r²SCAN predicts that Sc2O2Se (P-3m1) (-1% uniaxial strain along [0001]) has a lowest optical phonon at the zone centre (negative if imaginary) of 154.3 cm⁻¹. HSE06 gives Mo3AlGa2Sb3 (Fmm2) a density of states within about 0.4 eV of the Fermi level of 0.080 states/eV per atom and an energy of mixing from MoAlSb and MoGaSb in the I4mm structure of 1.317 meV/atom. r²SCAN predicts that Ta2Mo3Ni (R-3m) (in the Ta2V3Ni lattice) has a density of states within about 0.2 eV of the Fermi level of 1.035 states/eV per atom, a Drude plasma energy (mean over directions) of 4.382 eV, a Drude plasma energy (in the basal plane) of 4.566 eV, a Drude plasma energy (along c) of 3.988 eV, a resistivity times mean free path, ρλ (mean over directions) of 8.643 10⁻¹⁶ Ω m² and a resistivity times mean free path, ρλ (in the basal plane) of 8.256 10⁻¹⁶ Ω m². PBEsol predicts that ZrTiMoN3 (P312) has a formation energy of -1.27 eV/atom. PBEsol predicts that Zr4NiGa (I422) has a resistivity times mean free path, ρλ (in the basal plane) of 20.10 10⁻¹⁶ Ω m², a resistivity times mean free path, ρλ (along c) of 12.39 10⁻¹⁶ Ω m², a Poisson's ratio (Hill average) of 0.407, a longitudinal speed of sound in a polycrystal of 4.585 km/s, a transverse speed of sound in a polycrystal of 1.817 km/s and an elastic Debye temperature of 231.1 K. Measurements on In2O3 (bixbyite) find a band gap of 2.7 eV (approximate, at zone centre, ARPES). DD-r2SCANH predicts that In2O3 (R3m) has a theoretical band gap of 2.80 eV. PET-OMAD-S (machine-learned potential) predicts that TiNiSi2 (P4/nmm) has a bulk modulus of 139 GPa. HSE06 gives MgZrZn2 (Amm2) a density of states within about 0.2 eV of the Fermi level of 0.385 states/eV per atom and a mean Fermi velocity of 4.835 10⁵ m/s. MS-B86bl gives Li3Lu3Zn2Ag (P-62m) a formation energy of -0.17 eV/atom. r²SCAN predicts that Cu2CdHfSe2Te2 (Fmm2) (+1% biaxial strain parallel to (001), zero out-of-plane strain) has a theoretical smallest direct gap of 1.004 eV. r²SCAN gives ordered Ba0.5Sr0.5BrI (Imma) a hole mass (harmonic mean over directions) of 1.114 m_e and a highest zone-centre vibration of the computed cell of 146.5 cm⁻¹. HISS gives MoNbW2C2 (Pm) a theoretical band gap of 0.00 eV.